{"compound": "α-quartz SiO2", "space_group": "P3221", "system": "F on O's site next to interstitial H, charge 0, C1 symmetry, atom: the defect's H, with 1 Si as neighbours", "method": "DFT (r2SCAN)", "on-site IFC along the stiffest principal axis (rest of the lattice fixed) [eV/Å²]": 22.7, "on-site force constant along the intermediate principal axis (all other atoms fixed) [eV/Å²]": 3.21, "self-force constant along the softest principal axis with the rest of the lattice frozen [eV/Å²]": 2.95, "H − D isotopic difference in harmonic zero-point vibrational energy (ZPVE) [meV]": 76}